formula	theory	Al-Br distance in the transition state (breaking bond) [Å]	magnitude of the transition state's imaginary frequency (rigid slab) [cm-1]	net Bader charge on the adsorbate in the transition state [e]	zero-point correction to the forward barrier [eV]
AlH3Br(a) → AlH3(a) + Br(a) on the Al-terminated (110) face of Al3Ta	rev-vdW-DF2	2.71	167	-1.40	-0.02